Calculated properties

the decomposition of surface-bound CH2C(C)OH to surface-bound CHC(C)OH and hydrogen adatom on Ir(211) was studied in harmonic transition-state theory on optB88-vdW//rev-vdW-DF2 (remark: the same calculation in rev-vdW-DF2 missed its lab check on barriers), where its log10 of the forward rate constant in s⁻¹ (200 °C) equals 12.9, its log10 of the forward rate constant in s⁻¹ (300 °C) equals 13.0, its log10 of the forward rate constant in s⁻¹ (400 °C) equals 13.0 and its log10 of the backward rate constant in s⁻¹ (300 °C, per site at unit coverages) equals 4.9.

Within harmonic transition-state theory on RPBE//rev-vdW-DF2, dissociation of adsorbed Ru(cyclo[C(CHCH3)CHCHCHCHCH])(CH2CHCHCH2) into Ru(CH2CHCHCH2)* and cyclo[C(CHCH3)CHCHCHCHCH]* on Ru(0001) (remark: the saddle has no imaginary mode on a rigid slab; the barrier may be too low, as DFT didn't follow the whole path) is found to have a log10 of the forward rate constant in s⁻¹ (200 °C) of 9.2, a log10 of the forward rate constant in s⁻¹ (300 °C) of 9.9, a log10 of the forward rate constant in s⁻¹ (400 °C) of 10.4 and a log10 of the backward rate constant in s⁻¹ (300 °C, per site at unit coverages) of 3.8.

Within harmonic transition-state theory on RPBE//rev-vdW-DF2, the decomposition of H2O* to OH* + H* over silicon-terminated tetragonal MoSi2(112) with preadsorbed oxygen (14.5 atoms/nm²) (1.24 nm² of surface per periodic cell) (remark: the surface itself rearranges; the layer has a lower arrangement that the search missed; the barrier may be too high, as the path starts above the reactants' lowest state; the layer rearranges into a higher form than its reference, and a lower one may exist; may include a further rebuilding of the surface) is found to have a log10 of the forward rate constant in s⁻¹ (200 °C) of 0.0, a log10 of the forward rate constant in s⁻¹ (300 °C) of 2.3 and a log10 of the forward rate constant in s⁻¹ (400 °C) of 4.0.

Within harmonic transition-state theory on r2SCAN+rVV10//rev-vdW-DF2, scission of surface-bound BH2OH into surface-bound BH2 and OH on Mo(321) (remark: the same calculation in rev-vdW-DF2 missed its lab check on barriers) is found to have a log10 of the forward rate constant in s⁻¹ (200 °C) of 10.1, a log10 of the forward rate constant in s⁻¹ (300 °C) of 10.6, a log10 of the forward rate constant in s⁻¹ (400 °C) of 11.0, a log10 of the backward rate constant in s⁻¹ (300 °C, per site at unit coverages) of -0.6 and a log10 of the reaction probability per collision from the gas (300 °C) of 0.0.

Within harmonic transition-state theory on r2SCAN+rVV10//rev-vdW-DF2, the reaction chain-C6* → 2 CCC* on Al-terminated θ-CuAl2(001) (chain-C6: a chain of bare carbon atoms) (remark: the same calculation in rev-vdW-DF2 missed its lab check on barriers; a much lower path may exist) is found to have a log10 of the forward rate constant in s⁻¹ (200 °C) of -5.0, a log10 of the forward rate constant in s⁻¹ (300 °C) of -1.9 and a log10 of the forward rate constant in s⁻¹ (400 °C) of 0.2.

the reaction Ta(CH3NCH2)* → Ta* + CH3NCH2* on N-terminated ε-TaN(10-11) was studied in harmonic transition-state theory on r2SCAN+rVV10//rev-vdW-DF2 (remark: the same calculation in rev-vdW-DF2 missed its lab check on barriers), where its log10 of the forward rate constant in s⁻¹ (200 °C) equals -3.5, its log10 of the forward rate constant in s⁻¹ (300 °C) equals -0.6, its log10 of the forward rate constant in s⁻¹ (400 °C) equals 1.4 and its log10 of the backward rate constant in s⁻¹ (300 °C, per site at unit coverages) equals 2.9.

Within harmonic transition-state theory on optB88-vdW//rev-vdW-DF2, Mo(NH)Br*-to-Mo(HBr)N* conversion on Mo/N-terminated beta-Mo2N(001) (remark: the same calculation in rev-vdW-DF2 missed its lab check on barriers; a lower path, on which other bonds change too, may exist; only an estimate, as no saddle converged) is found to have a log10 of the forward rate constant in s⁻¹ (200 °C) of -14.0, a log10 of the forward rate constant in s⁻¹ (300 °C) of -9.2, a log10 of the forward rate constant in s⁻¹ (400 °C) of -5.7 and a log10 of the backward rate constant in s⁻¹ (300 °C) of 10.6.

Within harmonic transition-state theory on optB88-vdW//rev-vdW-DF2, loss of one F atom from adsorbed AlClF to the surface, forming AlCl* and F*, on Al-terminated Al3Ti(110) (remark: the same calculation in rev-vdW-DF2 missed its lab check on barriers) is found to have a log10 of the forward rate constant in s⁻¹ (200 °C) of 6.9, a log10 of the forward rate constant in s⁻¹ (300 °C) of 8.0, a log10 of the forward rate constant in s⁻¹ (400 °C) of 8.8 and a log10 of the backward rate constant in s⁻¹ (300 °C, per site at unit coverages) of 12.0.

the reaction CH3* → CH2* + H* on Al/Ni-terminated NiAl(110) precovered with 8.5 CH3 per nm² (0.94 nm² of surface per periodic cell) was studied in harmonic transition-state theory on RPBE//rev-vdW-DF2 (remark: the layer rearranges into a higher form than its reference, and a lower one may exist), where its log10 of the forward rate constant in s⁻¹ (200 °C) equals 4.6, its log10 of the forward rate constant in s⁻¹ (300 °C) equals 6.1, its log10 of the forward rate constant in s⁻¹ (400 °C) equals 7.2 and its log10 of the backward rate constant in s⁻¹ (300 °C, per site at unit coverages) equals 7.6.

Within harmonic transition-state theory on rev-vdW-DF2, the reaction Al(CH3)2Cl2* + CoCl* → Al(CH3)Cl2* + Co(CH3)Cl* on the Al/Co-terminated CoAl(110) surface (remark: this method missed its lab check on barriers; a bond is so stretched that an adsorbate may be little more than its pieces; a pose with a barely broken bond is lower; the program warned about an electronic state; further bonds break past the saddle) is found to have a log10 of the forward rate constant in s⁻¹ (200 °C, per site at unit coverages) of 4.6, a log10 of the forward rate constant in s⁻¹ (300 °C, per site at unit coverages) of 6.0 and a log10 of the forward rate constant in s⁻¹ (400 °C, per site at unit coverages) of 6.9.

breakdown of Al(CH3)2Cl already adsorbed on Al/Sc-terminated Al3Sc(111) into Al(CH3)Cl* and CH3* was studied in harmonic transition-state theory on RPBE//rev-vdW-DF2, where its log10 of the forward rate constant in s⁻¹ (200 °C) equals 6.2, its log10 of the forward rate constant in s⁻¹ (300 °C) equals 7.2, its log10 of the forward rate constant in s⁻¹ (400 °C) equals 8.0, its log10 of the backward rate constant in s⁻¹ (300 °C, per site at unit coverages) equals 7.0 and its log10 of the reaction probability per collision from the gas (300 °C) equals -5.5.

the surface reaction CH4* → CH3* + H* on the Si-terminated MnP-type RhSi(011) surface (axes b < a < c) was studied in harmonic transition-state theory on optB88-vdW//rev-vdW-DF2 (remark: the same calculation in rev-vdW-DF2 missed its lab check on barriers), where its log10 of the forward rate constant in s⁻¹ (200 °C) equals -1.7, its log10 of the forward rate constant in s⁻¹ (300 °C) equals 0.4, its log10 of the forward rate constant in s⁻¹ (400 °C) equals 1.8, its log10 of the backward rate constant in s⁻¹ (300 °C, per site at unit coverages) equals -0.7 and its log10 of the reaction probability per collision from the gas (300 °C) equals -10.6.

Within harmonic transition-state theory on optB88-vdW//rev-vdW-DF2, the reaction Ni(CH2CHCH2)* + H* → Ni* + CH3CHCH2* on Ni/Si-terminated NiSi(111) (remark: the same calculation in rev-vdW-DF2 missed its lab check on barriers; the saddle is only one stage's, and another may be higher; DFT didn't follow the whole path) is found to have a log10 of the forward rate constant in s⁻¹ (200 °C, per site at unit coverages) of 0.0, a log10 of the forward rate constant in s⁻¹ (300 °C, per site at unit coverages) of 2.4, a log10 of the forward rate constant in s⁻¹ (400 °C, per site at unit coverages) of 4.1 and a log10 of the backward rate constant in s⁻¹ (300 °C, per site at unit coverages) of 3.7.

Within harmonic transition-state theory on rev-vdW-DF2, the reaction CH3CH2CH2CH3* → CH3CH2CH2CH2* + H* on Rh(211) (remark: this method missed its lab check on barriers) is found to have a log10 of the forward rate constant in s⁻¹ (200 °C) of 7.9, a log10 of the forward rate constant in s⁻¹ (300 °C) of 8.6, a log10 of the forward rate constant in s⁻¹ (400 °C) of 9.1, a log10 of the backward rate constant in s⁻¹ (300 °C, per site at unit coverages) of 6.5 and a log10 of the reaction probability per collision from the gas (300 °C) of -1.1.

the decomposition of surface-bound CF3C(O)CC(O)CF2O to surface-bound CF3C(O)CC(O)CFO and fluorine adatom on Cu(111) was studied in harmonic transition-state theory on rev-vdW-DF2 (remark: this method missed its lab check on barriers), where its log10 of the forward rate constant in s⁻¹ (200 °C) equals 10.3, its log10 of the forward rate constant in s⁻¹ (300 °C) equals 10.7, its log10 of the forward rate constant in s⁻¹ (400 °C) equals 11.0 and its log10 of the backward rate constant in s⁻¹ (300 °C, per site at unit coverages) equals 5.6.

Within harmonic transition-state theory on optB88-vdW//rev-vdW-DF2, the reaction SiH2Cl* → SiH2* + Cl* on Si-terminated tetragonal WSi2(112) (remark: the same calculation in rev-vdW-DF2 missed its lab check on barriers) is found to have a log10 of the forward rate constant in s⁻¹ (200 °C) of 6.2, a log10 of the forward rate constant in s⁻¹ (300 °C) of 7.2, a log10 of the forward rate constant in s⁻¹ (400 °C) of 8.0 and a log10 of the backward rate constant in s⁻¹ (300 °C, per site at unit coverages) of 3.7.

loss of one H atom from adsorbed CH3CH2CH2CH3 to the surface, forming CH3CH2CH2CH2* and H*, on Si-terminated Mo3Si(110) was studied in harmonic transition-state theory on rev-vdW-DF2 (remark: this method missed its lab check on barriers; the barrier may be too low, as DFT didn't follow the whole path), where its log10 of the forward rate constant in s⁻¹ (200 °C) equals 1.2, its log10 of the forward rate constant in s⁻¹ (300 °C) equals 3.0, its log10 of the forward rate constant in s⁻¹ (400 °C) equals 4.3, its log10 of the backward rate constant in s⁻¹ (300 °C, per site at unit coverages) equals 4.5 and its log10 of the reaction probability per collision from the gas (300 °C) equals -9.4.

the reaction Ti(CH3CH(CH2)CH3)I3* → Ti(CH3C(CH2)CH3)I3* + H* on Al-terminated γ-TiAl(110) was studied in harmonic transition-state theory on optB88-vdW//rev-vdW-DF2 (remark: the same calculation in rev-vdW-DF2 missed its lab check on barriers; further bonds break past the saddle), where its log10 of the forward rate constant in s⁻¹ (200 °C) equals 3.0, its log10 of the forward rate constant in s⁻¹ (300 °C) equals 4.8, its log10 of the forward rate constant in s⁻¹ (400 °C) equals 6.1 and its log10 of the backward rate constant in s⁻¹ (300 °C, per site at unit coverages) equals 5.3.

*SiH3SiH2 → *SiH3 + *SiH2 on the Si-terminated (111) facet of C54-TiSi2 was studied in harmonic transition-state theory on rev-vdW-DF2 (remark: this method missed its lab check on barriers), where its log10 of the forward rate constant in s⁻¹ (200 °C) equals 10.4, its log10 of the forward rate constant in s⁻¹ (300 °C) equals 10.8, its log10 of the forward rate constant in s⁻¹ (400 °C) equals 11.0 and its log10 of the backward rate constant in s⁻¹ (300 °C, per site at unit coverages) equals 9.4.

loss of one H atom from adsorbed CH2NH2 to the surface, forming CH2NH* and H*, on Si-terminated NbSi2(10-12) was studied in harmonic transition-state theory on r2SCAN+rVV10//rev-vdW-DF2 (remark: the same calculation in rev-vdW-DF2 missed its lab check on barriers), where its log10 of the forward rate constant in s⁻¹ (200 °C) equals 0.7, its log10 of the forward rate constant in s⁻¹ (300 °C) equals 2.9, its log10 of the forward rate constant in s⁻¹ (400 °C) equals 4.4 and its log10 of the backward rate constant in s⁻¹ (300 °C, per site at unit coverages) equals 1.0.

Within harmonic transition-state theory on RPBE//rev-vdW-DF2, *CH3OH → *CH3O + *H on the N/Ti-terminated TiN(100) facet is found to have a log10 of the forward rate constant in s⁻¹ (200 °C) of 9.0, a log10 of the forward rate constant in s⁻¹ (300 °C) of 9.6, a log10 of the forward rate constant in s⁻¹ (400 °C) of 10.0, a log10 of the backward rate constant in s⁻¹ (300 °C, per site at unit coverages) of 5.4 and a log10 of the reaction probability per collision from the gas (300 °C) of -6.0.

Within harmonic transition-state theory on optB88-vdW//rev-vdW-DF2, the reaction CH2NH2* → CH2NH* + H* on Ru/Si-terminated CsCl-type RuSi(110) (remark: the same calculation in rev-vdW-DF2 missed its lab check on barriers) is found to have a log10 of the forward rate constant in s⁻¹ (200 °C) of 1.8, a log10 of the forward rate constant in s⁻¹ (300 °C) of 3.7, a log10 of the forward rate constant in s⁻¹ (400 °C) of 5.1 and a log10 of the backward rate constant in s⁻¹ (300 °C, per site at unit coverages) of 5.2.

the reaction Ni(CH2CHCH)* → Ni* + CH2CHCH* on Ni-terminated δ-Ni2Si(100) (axes b < a < c) was studied in harmonic transition-state theory on r2SCAN+rVV10//rev-vdW-DF2 (remark: the same calculation in rev-vdW-DF2 missed its lab check on barriers; the saddle has no imaginary mode on a rigid slab), where its log10 of the forward rate constant in s⁻¹ (200 °C) equals 7.2, its log10 of the forward rate constant in s⁻¹ (300 °C) equals 8.2, its log10 of the forward rate constant in s⁻¹ (400 °C) equals 8.9 and its log10 of the backward rate constant in s⁻¹ (300 °C, per site at unit coverages) equals 10.8.

Within harmonic transition-state theory on optB88-vdW//rev-vdW-DF2, loss of one Br atom from adsorbed AlBrCl to the surface, forming AlCl* and Br*, on Al-terminated Al3Ta(110) (remark: the same calculation in rev-vdW-DF2 missed its lab check on barriers) is found to have a log10 of the forward rate constant in s⁻¹ (200 °C) of 6.6, a log10 of the forward rate constant in s⁻¹ (300 °C) of 7.6, a log10 of the forward rate constant in s⁻¹ (400 °C) of 8.4 and a log10 of the backward rate constant in s⁻¹ (300 °C, per site at unit coverages) of 11.3.